First-principles data

With r2SCAN+rVV10, we obtain for the (010) surface of θ (C2/m) Al2O3 (with H2O at Δμ = -1.5 eV (relative to the free molecule, 0 K), most stable termination located) (remark: not checked against measurements) a surface water coverage of 4.7 H2O per nm².